DFT results

| Formula | Symmetry | Case | Theory | E_vac − E_F [eV] |
|---|---|---|---|---|
| GaAu2Sr | P63/mmc | (11-20)-oriented surface, thickness t = 11.3 Å | MS-PBEl | 3.47 |
| RuTa5 | P4/mmm | (110)-oriented surface, thickness t = 4.5 Å | HSE06 | 4.56 |
| Co2FeB | - | film, in (010) orientation,, film thickness ~10 Å | LDA | 4.59 |
| Al2Ag2Ba | P4/nmm | (100)-oriented surface, thickness t = 9.2 Å | HSE06 | 3.30 |
| Ga4Rh5Fe | P4/mmm | (101)-oriented surface, thickness t = 11.7 Å | PBEsol | 4.23 |
| IrMo | P4/mmm | (110)-oriented surface, thickness t = 7.7 Å | SCAN+rVV10 | 4.91 |
| IrBa2O4 | I4/mmm | (100)-oriented surface, thickness t = 4.0 Å | PBEsol | 2.63 |
| Al2AgNi | P4/mmm | (110)-oriented surface, thickness t = 8.2 Å | r²SCAN | 4.70 |